(101)-oriented alpha-cristobalite SiO2 with 4.9 Q3 Si-OH surface sites per nm², band of the antisymmetric N-H stretch of NH2 bonded to Hf (one mode per cell) at the reacting site after the step O-HfCl3* + NH3 → O-HfCl2(NH2)* + HCl (earlier: HfCl4 binds at O-H and loses Cl as HCl), computational cell 1.6 nm² in area; DFT (PBEsol) (remark: the product may have lower forms); average length of the bonds undergoing the stretching vibration 1.025 Å
otherwise H-terminated Si(110), band of the Si-H stretch of SiH bonded to three Si (3 modes per cell) at the reacting site after the step SiH2Cl2(g) → SiHCl2* + H* (at two bonded surface atoms (bare Si and bare Si)), computational cell 1.3 nm² in area; rev-vdW-DF2 (remark: the product may have lower forms); average length of the bonds undergoing the stretching vibration 1.505 Å
β-Si3N4(0001) with 6.0 NH2/nm² and 6.0 NH/nm², band of the C-H stretch of CH3 bonded to N (the highest in wavenumber of 4 such; one mode per cell) at the reacting site after the step N-H* + Hf(NEtMe)4 → N-Hf(NEtMe)3* + HNEtMe, computational cell 1.5 nm² in area; DFT (PBEsol) (remark: the product may have lower forms); average length of the bonds undergoing the stretching vibration 1.101 Å